Computed values

compound & system & functional & remark & Ge(attacked)–S(leaving) distance [Å] & Ge–Br_mol distance at the attacked Ge [Å] & distance between the Br of the molecule and the transferred H [Å] & distance between the leaving-group sulfur and the transferring hydrogen [Å] \\
\hline
amorphous-phase GeS$_2$ & reaction Ge-S + HBr → Ge-Br + H-S of one molecule with one Ge-S bond, after reaction at a typical 2.22 Å bond between the Ge under attack (4 S neighbors) and the leaving S (2 Ge neighbors, bond angle 106°) & r2SCAN+rVV10 & a learned potential made the glass & 3.44 & 2.31 & 2.80 & 1.35 \\